Computed values

compound  symmetry  system  theory  result
Al$_4$CuNiRu$_2$  Cm, monoclinic  Fe$_{\mathrm{Ni}}$ center, sublattice concentration 1/4  PET-OMat-S (machine-learned potential)  ΔE$_{sub}$ 0.65 eV
GePd$_3$  Pnma, orthorhombic  (010) face, 3.9 Å thick film  SG4  DOS near E$_F$ (about ±0.2 eV) 0.558 states/eV per atom
CoGe$_2$Y  Cmcm, orthorhombic  (001) face, 4.1 Å thick film  SOGGA  DOS near E$_F$ (about ±0.2 eV) 0.793 states/eV per atom
N$_5$Ta$_4$V  P$\bar{6}$m2, hexagonal  neutral Vac$_{\mathrm{V}}$ center, relative to the pure elements, supercell of 40 atoms  PBEsol  ΔE$_f$ 4.22 eV